- GaN (gallium nitride) (space group P6<sub>3</sub>mc, #186), Ga-site In at the (0001) ESF, defect charge of 0: HSE06 on r2SCAN geometries (remark: not checked against measurements) segregation energy at the site closest to the fault plane (negative = bound) 0.001 eV, minimum segregation energy among sites near the fault, negative if attractive -0.006 eV